First-principles data

H/Si(100)-(2×1) at 1 ML coverage (one H on each dimerized Si), band of the bend of CH bonded to two C (mixed with the C-C stretch of CH bonded to two C; bend of CH bonded to two C and Si; the 4th highest in wavenumber of 7 such; one mode per cell) at the reacting site after the step Si-H* + CoCp2 → Si-C5H5* + CoH(C5H5), 1.2 nm² cell
functional: DFT (PBEsol)
remark: the product may have lower forms
ω_harm: 956 cm-1